DFT results

The reaction O-H* + BCl3 → O-BCl2* + HCl on methylated amorphous SiO$_{2}$ with 2.8 Si-CH$_{3}$/nm² and 1.4 OH/nm² (model of SiOCH) (1.45 nm² cell) was studied in HSE06-D3(BJ)//r2SCAN+rVV10 (remark: r2SCAN+rVV10 missed its lab check on barriers; one patch of a glass that a learned potential made; the slab may have a lower form), where its activation barrier (from the adsorbed state) equals 0.64 eV and its transition-state energy (relative to the separated reactants) equals 0.12 eV.
The reaction Si-H* + ZrCp(NMe2)3 → Si-Zr(C5H5)(NMe2)2* + HNMe2 (ligand exchange on a hydrogen-ended surface) on H-passivated Si(100)-(2×1), each dimer atom bonded to one H (1.18 nm² cell) was studied in HSE06-D3(BJ)//r2SCAN+rVV10 (remark: not checked against measurements; a lower path may exist), where its activation barrier (from the adsorbed state) equals 0.52 eV, its transition-state energy (relative to the separated reactants) equals -0.30 eV, its reverse barrier (from the adsorbed products) equals 0.62 eV and its overall barrier (largest rise from any state to a later one, desorption included) equals 0.52 eV.